| Compound | Space group | System | Theory | Magnetic moment of Li at the transition state [Bohr magnetons] | Transition-state relaxation volume [Å3] | Minimum Li-Hf distance at the transition state [Å] |
|---|---|---|---|---|---|---|
| hafnium metal | P6_3/mmc | interstitial Li diffusion | DFT (r2SCAN) | 0 | 15.1 | 2.39 |